Computed values

With HSE06, we obtain for a slab cut parallel to the (100) plane of V2Al3 (roughly 9 Å in thickness, corresponding to a {310} face of the cubic parent) an E_vac − EF of 3.90 eV.
Calculations on the (100) surface of YZrBi [P4/nmm] (8.6 Å film) with PBEsol yield an E_vac − EF of 3.68 eV.